{"formula": "amorphous multicomponent oxide with In, Ga and Zn cations in a mole ratio of 1:2:1", "case": "O atom (neighbours Ga at 1.85 Å (which has 4 O), Ga at 1.99 Å (5 O), In at 2.24 Å (6 O), In at 2.47 Å (6 O); 2.54 Å from the defect) at an O vacancy (charge +2; the missing O was bonded to 1 In and 2 Ga; nearest metals Ga at 2.1 Å, In at 2.4 Å, Ga at 2.5 Å, Ga at 3.2 Å and Ga at 3.4 Å)", "xc": "LAK on r²SCAN geometries", "remark": "such values missed their lab check; a learned potential made the glass", "nuclear quadrupole coupling constant C_Q of ¹⁷O [MHz]": 3.64, "quadrupolar asymmetry parameter ηQ": 0.56}
{"formula": "reduced-density amorphous InGaZnO₄ (ρ = 4.75 g cm⁻³)", "case": "O atom (bonded to 1 In and 2 Zn; 2.31 Å from the defect) at an O vacancy (charge +2; the missing O was bonded to 1 In and 1 Ga; nearest metals In at 2.4 Å, Ga at 2.5 Å, In at 3.0 Å, Ga at 3.3 Å and Zn at 3.3 Å)", "xc": "HSE06 on r²SCAN geometries", "remark": "such values missed their lab check; a learned potential made the glass; includes a lasting rearrangement of the glass", "nuclear quadrupole coupling constant C_Q of ¹⁷O [MHz]": 4.76}
{"formula": "amorphous multicomponent oxide with In, Ga and Zn cations in a mole ratio of 1:3:6", "case": "O atom (bonded to 1 Ga and 3 Zn; 3.74 Å from the defect) at interstitial H (charge -1; as a hydroxyl; nearest metals Zn at 2.4 Å, Zn at 2.5 Å, Zn at 2.6 Å, Ga at 2.6 Å and Zn at 3.0 Å)", "xc": "LAK on r²SCAN geometries", "remark": "such values missed their lab check; a learned potential made the glass; metals trap two of the electrons, and in HSE06 such forms are almost never as stable as charge +1; includes a lasting rearrangement of the glass", "nuclear quadrupole coupling constant C_Q of ¹⁷O [MHz]": 3.60}
{"formula": "amorphous In-Ga mixed oxide with a molar In-to-Ga ratio of 1:2", "case": "O atom (bonded to 1 In and 2 Ga; 2.94 Å from the defect) at an O vacancy holding two H (charge +2; as one H on metal and a hydroxyl; the missing O was bonded to 1 In and 2 Ga; nearest metals Ga at 1.8 Å, In at 2.1 Å, Ga at 2.2 Å, In at 3.3 Å and Ga at 3.6 Å)", "xc": "r2SCAN meta-GGA", "remark": "such values missed their lab check; a learned potential made the glass; the structure isn't a minimum in HSE06", "nuclear quadrupole coupling constant C_Q of ¹⁷O [MHz]": 4.42, "quadrupolar asymmetry parameter ηQ": 0.69}
{"formula": "amorphous In-Ga-Zn oxide (In:Ga:Zn = 1:1:2)", "case": "O atom (bonded to 1 In, 1 Ga and 2 Zn at 1.90 to 2.48 Å), defect-free, quenched sample 5", "xc": "HSE06 on r²SCAN geometries", "remark": "such values missed their lab check; a learned potential made the glass", "nuclear quadrupole coupling constant C_Q of ¹⁷O [MHz]": 3.00}
{"formula": "amorphous In-Zn mixed oxide with a molar In-to-Zn ratio of 1:5", "case": "O atom (bonded to 4 Zn; 2.97 Å from the defect) at an O vacancy holding one H (charge -1; as H on metal; the missing O was bonded to 4 Zn; nearest metals Zn at 1.8 Å, Zn at 1.9 Å, Zn at 2.4 Å, Zn at 2.6 Å and Zn at 3.2 Å)", "xc": "HSE06 on r²SCAN geometries", "remark": "such values missed their lab check; a learned potential made the glass; it may ionize in a larger cell; metals trap two of the electrons, and in HSE06 such forms are almost never as stable as charge +1; the sign means little, as η is near 1", "nuclear quadrupole coupling constant C_Q of ¹⁷O [MHz]": 2.19}
{"formula": "amorphous multicomponent oxide with In, Ga and Zn cations in a mole ratio of 5:1:3", "case": "O atom (bonded to 2 In and 2 Zn at 2.00 to 2.18 Å), defect-free, quenched sample 1", "xc": "r2SCAN meta-GGA", "remark": "such values missed their lab check; a learned potential made the glass", "nuclear quadrupole coupling constant C_Q of ¹⁷O [MHz]": 1.05, "quadrupolar asymmetry parameter ηQ": 0.21}
{"formula": "amorphous In-Zn mixed oxide with a molar In-to-Zn ratio of 1:3", "case": "O atom (bonded to 1 In and 3 Zn; 3.30 Å from the defect) at interstitial H (charge -1; as a hydroxyl; nearest metals Zn at 2.3 Å, Zn at 2.4 Å, Zn at 2.5 Å, Zn at 2.7 Å and Zn at 2.9 Å)", "xc": "LAK on r²SCAN geometries", "remark": "such values missed their lab check; a learned potential made the glass; it may ionize in a larger cell; metals trap two of the electrons, and in HSE06 such forms are almost never as stable as charge +1; includes a lasting rearrangement of the glass", "nuclear quadrupole coupling constant C_Q of ¹⁷O [MHz]": 2.70}
{"formula": "amorphous multicomponent oxide with In, Ga and Zn cations in a mole ratio of 1:3:2", "case": "O atom (bonded to 2 Ga and 1 Zn at 1.85 to 2.01 Å), defect-free, quenched sample 5", "xc": "r2SCAN meta-GGA", "remark": "such values missed their lab check; a learned potential made the glass", "nuclear quadrupole coupling constant C_Q of ¹⁷O [MHz]": 3.98, "quadrupolar asymmetry parameter ηQ": 0.58}
{"formula": "amorphous multicomponent oxide with In, Ga and Zn cations in a mole ratio of 4:2:3", "case": "O atom (bonded to 2 In and 2 Zn at 2.02 to 2.26 Å), defect-free, quenched sample 3", "xc": "r²SCAN with semicore states", "remark": "such values missed their lab check; a learned potential made the glass", "nuclear quadrupole coupling constant C_Q of ¹⁷O [MHz]": -1.41}
{"formula": "amorphous Ga-Zn mixed oxide with a molar Ga-to-Zn ratio of 5:1", "case": "O atom (bonded to 2 Ga; 3.61 Å from the defect) at interstitial H (charge -1; as H on metal; nearest metals Ga at 1.6 Å, Ga at 2.1 Å, Ga at 3.0 Å, Ga at 3.1 Å and Zn at 3.3 Å)", "xc": "HSE06 on r²SCAN geometries", "remark": "such values missed their lab check; a learned potential made the glass; usually not the lowest form at this charge; includes a lasting rearrangement of the glass", "nuclear quadrupole coupling constant C_Q of ¹⁷O [MHz]": -5.88}
{"formula": "amorphous multicomponent oxide with In, Ga and Zn cations in a mole ratio of 3:1:2", "case": "O atom (bonded to 1 Ga and 2 Zn at 1.81 to 1.90 Å), defect-free, quenched sample 7", "xc": "r2SCAN meta-GGA", "remark": "such values missed their lab check; a learned potential made the glass", "nuclear quadrupole coupling constant C_Q of ¹⁷O [MHz]": 5.25, "quadrupolar asymmetry parameter ηQ": 0.46}
{"formula": "amorphous multicomponent oxide with In, Ga and Zn cations in a mole ratio of 2:1:1", "case": "O atom (bonded to 2 In and 1 Ga; 2.96 Å from the defect) at an O vacancy holding one H (charge +1; as H on metal; the missing O was bonded to 3 In and 1 Ga; nearest metals In at 2.0 Å, Ga at 2.0 Å, In at 2.7 Å, In at 3.3 Å and Ga at 3.6 Å)", "xc": "HSE06 on r²SCAN geometries", "remark": "such values missed their lab check; a learned potential made the glass", "nuclear quadrupole coupling constant C_Q of ¹⁷O [MHz]": 4.69}
{"formula": "amorphous multicomponent oxide with In, Ga and Zn cations in a mole ratio of 2:2:1", "case": "O atom (bonded to 3 In and 1 Ga at 1.87 to 2.25 Å), defect-free, quenched sample 1", "xc": "HSE06 on r²SCAN geometries", "remark": "such values missed their lab check; a learned potential made the glass", "nuclear quadrupole coupling constant C_Q of ¹⁷O [MHz]": -2.65}
{"formula": "amorphous In2O3", "case": "O atom (bonded to 4 In; 3.58 Å from the defect) at interstitial H (charge -1; as a hydroxyl; nearest metals In at 2.9 Å, In at 2.9 Å, In at 2.9 Å, In at 3.0 Å and In at 3.0 Å)", "xc": "HSE06 on r²SCAN geometries", "remark": "such values missed their lab check; a learned potential made the glass; it may ionize in a larger cell; metals trap two of the electrons, and in HSE06 such forms are almost never as stable as charge +1; includes a lasting rearrangement of the glass", "nuclear quadrupole coupling constant C_Q of ¹⁷O [MHz]": 1.96}
{"formula": "a-Ga₂O₃", "case": "O atom (bonded to 3 Ga; 3.59 Å from the defect) at an O vacancy (charge +2; the missing O was bonded to 3 Ga; nearest metals Ga at 1.8 Å, Ga at 2.2 Å, Ga at 2.4 Å, Ga at 2.4 Å and Ga at 3.2 Å)", "xc": "LAK on r²SCAN geometries", "remark": "such values missed their lab check; a learned potential made the glass; includes a lasting rearrangement of the glass", "nuclear quadrupole coupling constant C_Q of ¹⁷O [MHz]": 5.78}
{"formula": "amorphous In-Ga-Zn oxide (In:Ga:Zn = 1:1:4)", "case": "O atom (bonded to 2 In and 2 Zn; to 1 In, 1 Ga and 2 Zn without the defect; 3.32 Å from the defect) at interstitial H (charge -1; as a hydroxyl; nearest metals Ga at 2.5 Å, In at 2.5 Å, In at 2.6 Å, In at 2.7 Å and Zn at 2.8 Å)", "xc": "HSE06 on r²SCAN geometries", "remark": "such values missed their lab check; a learned potential made the glass; it may ionize in a larger cell; metals trap two of the electrons, and in HSE06 such forms are almost never as stable as charge +1; includes a lasting rearrangement of the glass", "nuclear quadrupole coupling constant C_Q of ¹⁷O [MHz]": 1.99}
{"formula": "amorphous multicomponent oxide with In, Ga and Zn cations in a mole ratio of 5:1:6", "case": "O atom (bonded to 1 In and 3 Zn; 2.84 Å from the defect) at interstitial H (charge -1; as a hydroxyl; nearest metals Zn at 2.3 Å, Zn at 2.3 Å, Zn at 2.5 Å, In at 2.6 Å and Ga at 2.7 Å)", "xc": "LAK on r²SCAN geometries", "remark": "such values missed their lab check; a learned potential made the glass; it may ionize in a larger cell; metals trap two of the electrons, and in HSE06 such forms are almost never as stable as charge +1; includes a lasting rearrangement of the glass; the sign means little, as η is near 1", "nuclear quadrupole coupling constant C_Q of ¹⁷O [MHz]": 1.82}
{"formula": "amorphous multicomponent oxide with In, Ga and Zn cations in a mole ratio of 2:1:2", "case": "O atom (bonded to 1 In, 1 Ga and 1 Zn; 1.73 Å from the defect) at an O vacancy holding two H (charge +2; as one H on metal and a hydroxyl; the missing O was bonded to 3 In and 1 Ga; nearest metals Ga at 1.8 Å, In at 2.3 Å, In at 2.5 Å, In at 2.5 Å and Ga at 3.6 Å)", "xc": "LAK on r²SCAN geometries", "remark": "such values missed their lab check; a learned potential made the glass", "nuclear quadrupole coupling constant C_Q of ¹⁷O [MHz]": 2.81}
{"formula": "amorphous multicomponent oxide with In, Ga and Zn cations in a mole ratio of 4:1:1", "case": "O atom (bonded to 3 In and 1 Zn; 3.91 Å from the defect) at an O vacancy holding one H (charge -1; as H on metal; the missing O was bonded to 2 In and 1 Ga; nearest metals In at 1.7 Å, In at 1.8 Å, In at 2.1 Å, In at 3.0 Å and In at 3.6 Å)", "xc": "HSE06 on r²SCAN geometries", "remark": "such values missed their lab check; a learned potential made the glass; it may ionize in a larger cell; metals trap two of the electrons, and in HSE06 such forms are almost never as stable as charge +1", "nuclear quadrupole coupling constant C_Q of ¹⁷O [MHz]": 2.67}
{"formula": "amorphous In-Zn oxide (In:Zn = 1:1)", "case": "O atom (bonded to 2 In and 2 Zn at 1.97 to 2.28 Å) (the higher in coupling of 2 such), defect-free, quenched sample 1", "xc": "r2SCAN meta-GGA", "remark": "such values missed their lab check; a learned potential made the glass", "nuclear quadrupole coupling constant C_Q of ¹⁷O [MHz]": 2.61, "quadrupolar asymmetry parameter ηQ": 0.33}
{"formula": "amorphous multicomponent oxide with In, Ga and Zn cations in a mole ratio of 10:1:1", "case": "O atom (bonded to 2 In and 1 Zn; 2.84 Å from the defect) at interstitial H (charge -1; as H on metal; nearest metals In at 1.8 Å, In at 1.9 Å, Ga at 3.1 Å, Ga at 3.3 Å and In at 3.3 Å)", "xc": "HSE06 on r²SCAN geometries", "remark": "such values missed their lab check; a learned potential made the glass; usually not the lowest form at this charge; includes a lasting rearrangement of the glass", "nuclear quadrupole coupling constant C_Q of ¹⁷O [MHz]": 5.52}
{"formula": "amorphous multicomponent oxide with In, Ga and Zn cations in a mole ratio of 3:2:1", "case": "O atom (bonded to 1 In, 1 Ga and 1 Zn; 3.62 Å from the defect) at an O vacancy holding two H (charge 0; as two H on metals; the missing O was bonded to 2 In and 1 Zn; nearest metals In at 2.0 Å, Zn at 2.3 Å, In at 2.4 Å, Ga at 2.8 Å and Ga at 3.4 Å)", "xc": "r2SCAN meta-GGA", "remark": "such values missed their lab check; a learned potential made the glass", "nuclear quadrupole coupling constant C_Q of ¹⁷O [MHz]": 3.53, "quadrupolar asymmetry parameter ηQ": 0.89}
{"formula": "amorphous In-Ga mixed oxide with a molar In-to-Ga ratio of 1:5", "case": "O atom (bonded to 2 In and 1 Ga; 3.04 Å from the defect) at interstitial H (charge -1; as H on metal; nearest metals Ga at 1.6 Å, Ga at 2.0 Å, Ga at 2.4 Å, In at 3.1 Å and Ga at 3.2 Å)", "xc": "LAK on r²SCAN geometries", "remark": "such values missed their lab check; a learned potential made the glass; usually not the lowest form at this charge", "nuclear quadrupole coupling constant C_Q of ¹⁷O [MHz]": 4.71}